Simulation summary

## RbK₂BN₂ in I4/mmm, No. 139
DFT (r2SCAN) results
valence-band separation E_v1 − E_v2: 0.00 eV